Computed values

compound & space group & system & functional & result & experiment \\
\hline
ordered LaBr1.5Cl1.5 & P-6, #174 & - & r2SCAN+D3 & volumetric mass density 4.54 g/cm^3; energy relative to competing phases -2 meV atom⁻¹ & - \\
ZrIn3 & I4/mmm & - & r2SCAN+rVV10 & volumetric mass density 8.23 g/cm^3; energy relative to competing phases -28 meV atom⁻¹; atomisation energy per atom 3.83 eV/atom; D(EF) 0.28 per eV per atom & - \\
Lu4 Mg13 Nd3 & P4/mmm, #123 & - & r2SCAN & volumetric mass density 4.70 g/cm^3; energy relative to competing phases 7 meV atom⁻¹; D(EF) 0.57 per eV per atom & - \\
C4 Mg2 N2 Zr5 & R-3m, #166 & - & r2SCAN & volumetric mass density 5.50 g/cm^3; atomisation energy per atom 6.61 eV/atom; D(EF) 0.115 per eV per atom & - \\
Cu1 La1 Ni3 Zn1 & P2/m, #10 & - & r2SCAN & volumetric mass density 8.32 g/cm^3; energy relative to competing phases 4 meV atom⁻¹; atomisation energy per atom 4.16 eV/atom; D(EF) 0.33 per eV per atom & - \\
Mg1 Po2 Sc2 Te2 & R-3m, #166 & - & PBEsol & volumetric mass density 6.33 g/cm^3 & - \\
Al1 As1 O4 & Cmcm, #63 & - & PBEsol & volumetric mass density 4.36 g/cm^3 & Al1 As1 O4 (P3121): density = 3.25 g/cm³ \\
O5 Pa1 Sb1 Th2 & P4/nmm, #129 & - & r2SCAN+rVV10 & volumetric mass density 10.16 g/cm^3; atomisation energy per atom 7.59 eV/atom; D(EF) 0.25 per eV per atom & - \\
Mo2 Nb2 O11 & Imm2, #44 & - & r2SCAN+rVV10 & volumetric mass density 4.70 g/cm^3; atomisation energy per atom 6.24 eV/atom & - \\
O5 P1 Re1 & P4/n, #85 & nonmagnetic calculation & r2SCAN & volumetric mass density 6.38 g/cm^3; atomisation energy per atom 5.50 eV/atom; D(EF) 0.73 per eV per atom & - \\
ReNi2P3 & P-6m2 & - & r2SCAN & volumetric mass density 8.44 g/cm^3; energy relative to competing phases 113 meV atom⁻¹; atomisation energy per atom 4.87 eV/atom; D(EF) 0.41 per eV per atom & - \\
Li5 Np1 O6 & C2/m, #12 & - & r2SCAN+rVV10 & volumetric mass density 5.45 g/cm^3; energy relative to competing phases -16 meV atom⁻¹; atomisation energy per atom 4.99 eV/atom & - \\
PdAuZnGa & P4/nmm & - & r2SCAN & volumetric mass density 12.04 g/cm^3; atomisation energy per atom 3.32 eV/atom; D(EF) 0.277 per eV per atom & - \\
Ca2 Ge4 Mg4 Sm1 & Immm, #71 & - & r2SCAN & volumetric mass density 4.20 g/cm^3; energy relative to competing phases 38 meV atom⁻¹; D(EF) 0.18 per eV per atom & - \\
Cu5 Ga3 S7 & Cm, #8 & - & r2SCAN & volumetric mass density 4.63 g/cm^3; energy relative to competing phases 36 meV atom⁻¹; atomisation energy per atom 3.82 eV/atom & - \\
orthorhombic CaZrO3 & Pnma & - & r2SCAN & volumetric mass density 4.62 g/cm^3; energy relative to competing phases -20 meV atom⁻¹; atomisation energy per atom 6.85 eV/atom & density = 4.621 g/cm³ (perovskite type, X-ray cell volume) \\
Ag2 O4 Se1 & Fddd, #70 & - & r2SCAN & volumetric mass density 5.77 g/cm^3; energy relative to competing phases -55 meV atom⁻¹; atomisation energy per atom 3.34 eV/atom & - \\
antifluorite Mg2Sn & Fm-3m, #225 & - & r2SCAN & volumetric mass density 3.60 g/cm^3; energy relative to competing phases -65 meV atom⁻¹; atomisation energy per atom 2.49 eV/atom & density = 3.6 g/cm³ (cubic, 298 K) \\
Ni4 Si1 Sm1 & Cmmm, #65 & - & r2SCAN & volumetric mass density 8.43 g/cm^3; energy relative to competing phases -52 meV atom⁻¹; D(EF) 0.63 per eV per atom & - \\
Hf6 Mg2 Na2 Tc5 & I4/mmm, #139 & - & r2SCAN+rVV10 & volumetric mass density 9.01 g/cm^3; atomisation energy per atom 5.59 eV/atom; D(EF) 0.707 per eV per atom & - \\
BiAsO4 & I41/a & - & r2SCAN+rVV10 & volumetric mass density 7.68 g/cm^3; energy relative to competing phases -147 meV atom⁻¹; atomisation energy per atom 4.33 eV/atom & density = 7.64 g/cm³ (tetrarooseveltite, scheelite type, from X-ray cell) \\
Lu1 Ru1 & Pm-3m, #221 & - & r2SCAN+rVV10 & volumetric mass density 12.79 g/cm^3; atomisation energy per atom 6.09 eV/atom; D(EF) 0.78 per eV per atom & - \\
Pt6Pb2P & I4/mmm & - & r2SCAN & volumetric mass density 16.53 g/cm^3; atomisation energy per atom 5.03 eV/atom; D(EF) 0.419 per eV per atom & - \\
Bi4 O9 Sm2 & P2, #3 & - & HSE06 & volumetric mass density 8.09 g/cm^3 & - \\
Hf1 Se1 Si1 & P4/nmm, #129 & - & r2SCAN+rVV10 & volumetric mass density 8.74 g/cm^3; energy relative to competing phases -62 meV atom⁻¹; atomisation energy per atom 5.86 eV/atom; D(EF) 0.08 per eV per atom & density = 8.65 g/cm³ (tetragonal, X-ray density) \\
P2 Rh2 Sr1 & I4/mmm, #139 & - & r2SCAN & volumetric mass density 6.39 g/cm^3; atomisation energy per atom 4.94 eV/atom; D(EF) 0.58 per eV per atom & - \\
Ge1 Na1 Sb1 Te3 & P3m1, #156 & - & r2SCAN+rVV10 & volumetric mass density 5.61 g/cm^3; energy relative to competing phases 23 meV atom⁻¹; atomisation energy per atom 2.94 eV/atom & Ge0.5Na0.5Sb0.5Te1.5 (alloy, cubic, Fm-3m): density = 5.64 g/cm³ (X-ray density, metastable, quenched) \\
Ag9GaS6 & P213 & - & r2SCAN+rVV10 & volumetric mass density 6.48 g/cm^3; energy relative to competing phases -5 meV atom⁻¹; atomisation energy per atom 3.37 eV/atom & - \\
F7 Lu1 Zr1 & P-1, #2 & - & r2SCAN & volumetric mass density 5.15 g/cm^3; atomisation energy per atom 5.96 eV/atom & - \\
Ba2 Bi2 O5 & C2/c, #15 & - & r2SCAN+rVV10 & volumetric mass density 7.24 g/cm^3; atomisation energy per atom 4.73 eV/atom & - \\
Bi1 I1 O2 Pb1 & I4mm, #107 & - & rev-vdW-DF2 & volumetric mass density 8.48 g/cm^3; energy relative to competing phases 13 meV atom⁻¹ & - \\
LaCu4Al8 & I4/mmm & - & r2SCAN & volumetric mass density 5.02 g/cm^3; atomisation energy per atom 4.04 eV/atom; D(EF) 0.24 per eV per atom & - \\